DFT results

Within r2SCAN+rVV10, the reaction O-H* + RuO4 → O-RuO3(OH)* at a full inhibitor layer of benzotriazole (bound by benzotriazole + OH* → C6H4N3* + H2O; 2.1 per nm²) on amorphous SiO₂ surface with an OH density of 4.1 nm⁻² (surface cell area 1.45 nm²) (remark: one patch of a glass that a learned potential made; the slab has a lower form) is found to have a shorter of the two H-O distances involved in the reaction at the transition state of 1.09 angstrom, a max of the two reacting H-O distances at the TS of 1.39 angstrom and a reacting Ru···O separation at the transition state of 2.45 angstrom.